Simulation summary

Calculations on hexagonal intermetallic Mg3Au [P6_3/mmc, #194] with optB88-vdW yield a DOS near E_F (about ±0.2 eV) of 0.268 states/eV per atom.
Calculations on tetragonal intermetallic Ru2PtCuAl2 [P4/mmm, #123] with DFT (PBE) (remark: doubtful: the average over energy may be far from the value at the Fermi level itself, and can even change the other way) yield a DOS near E_F (about ±0.2 eV) of 0.953 states/eV per atom.
With DFT (PBE), we obtain for tetragonal Sr2RuFeO6 (strontium ruthenium iron oxide) [P4/mmm, #123] a DOS near E_F (about ±0.2 eV) of 0.409 states/eV per atom and a highest spin moment of any atom of 3.184 Bohr magnetons.
With LAK, we obtain for monoclinic Pd2Ni2GeSi3 [Pm, #6] a DOS near E_F (about ±0.2 eV) of 0.315 states/eV per atom.
With AM05, we obtain for cubic SbSe [Fm-3m, #225] a DOS near E_F (about ±0.2 eV) of 0.689 states/eV per atom and an average band velocity magnitude at E_F of 11.48 10⁵ m/s.
Calculations on SiTa [P63/mmc] with revPBE yield a DOS near E_F (about ±0.2 eV) of 0.451 states/eV per atom and an average band velocity magnitude at E_F of 5.520 10⁵ m/s.
With DFT (PBEsol), we obtain for tetragonal intermetallic CuIn [P4/mmm, #123] a DOS near E_F (about ±0.2 eV) of 0.359 states/eV per atom and an average band velocity magnitude at E_F of 11.18 10⁵ m/s.
With WC, we obtain for a freestanding sheet of TaSe2 (tantalum diselenide) a DOS near E_F (about ±0.2 eV) of 0.792 states/eV per atom.
With DFT (r2SCAN), we obtain for Sr2TiTaO6 [P4/mmm] (+2.25% shear strain between [110] and [001]) a DOS near E_F (about ±0.2 eV) of 0.212 states/eV per atom, a strain energy of 1.794 meV per atom and a shear component of the stress tensor of 2.048 GPa.
With MS2, we obtain for cubic PtSi (platinum silicide) [F-43m, #216] a DOS near E_F (about ±0.2 eV) of 0.407 states/eV per atom and an average band velocity magnitude at E_F of 9.610 10⁵ m/s.
Calculations on lonsdaleite-type tin with DFT (PBEsol) (remark: doubtful) yield a DOS near E_F (about ±0.2 eV) of 0.054 states/eV per atom.
With DFT (PBE), we obtain for orthorhombic TaNb2CN2 [Imm2, #44] (+2% biaxial strain in (010), no Poisson relaxation) a DOS near E_F (about ±0.2 eV) of 0.295 states/eV per atom, a strain energy of 17.35 meV per atom and an average in-plane normal stress (+ tensile, − compressive) of 11.99 GPa.
Calculations on Ni2In-type dicobalt germanide with DFT (LDA) yield a DOS near E_F (about ±0.2 eV) of 1.098 states/eV per atom.
Calculations on tetragonal InNaO (indium sodium oxide) [P4/mmm, #123] with rev-vdW-DF2 yield a DOS near E_F (about ±0.2 eV) of 0.236 states/eV per atom and an average band velocity magnitude at E_F of 5.810 10⁵ m/s.
Calculations on WC-type niobium nitride [P-6m2, #187] (keeping the WN lattice) with rSCAN yield a DOS near E_F (about ±0.2 eV) of 0.079 states/eV per atom.
Calculations on RuRhCo2 [Cmmm] (+0.8% biaxial strain in the (001) plane) with DFT (PBE) yield a DOS near E_F (about ±0.2 eV) of 1.349 states/eV per atom, an average band velocity magnitude at E_F of 3.573 10⁵ m/s, a degree of spin polarisation around E_F of -2.83 % and a highest spin moment of any atom of 0.959 Bohr magnetons.
With DFT (PBEsol), we obtain for tetragonal PdNiSi2 (palladium nickel silicide) [P4mm, #99] a DOS near E_F (about ±0.2 eV) of 0.271 states/eV per atom and an average band velocity magnitude at E_F of 6.463 10⁵ m/s.
Calculations on Ni3Cu3Sn2 [R3m] (at 6 GPa) with DFT (PBEsol) yield a DOS near E_F (about ±0.2 eV) of 0.433 states/eV per atom.
With DFT (LDA), we obtain for C54 TiSi2 [Fddd] (-2.4% uniaxial strain along [100]) a DOS near E_F (about ±0.2 eV) of 0.362 states/eV per atom, a strain energy of 8.898 meV per atom and a uniaxial tensile stress (negative in compression) of -8.436 GPa.
Calculations on Li2I3 [R-3c] (at 8 GPa) with DFT (PBE) yield a DOS near E_F (about ±0.2 eV) of 0.533 states/eV per atom.
With DFT (r2SCAN), we obtain for tetragonal intermetallic FePt2Ni5 [P4/mmm, #123] a DOS near E_F (about ±0.2 eV) of 0.910 states/eV per atom, a degree of spin polarisation around E_F of -67.74 % and a highest spin moment of any atom of 3.236 Bohr magnetons.
Calculations on monoclinic GeSi3C4 [Cm, #8] (under biaxial strain of +2% in the (001) plane) with GFN1-xTB (tight binding) yield a DOS near E_F (about ±0.2 eV) of 0.169 states/eV per atom, a strain energy of 8.361 meV per atom and an average in-plane normal stress (+ tensile, − compressive) of 5.543 GPa.
With DFT (PBE), we obtain for orthorhombic ZrNiSi2 (zirconium nickel silicide) [Pmn2_1, #31] a DOS near E_F (about ±0.2 eV) of 0.292 states/eV per atom.
Calculations on cubic intermetallic Mo6AgPt [Pm-3, #200] with DFT (PBE) yield a DOS near E_F (about ±0.2 eV) of 0.787 states/eV per atom.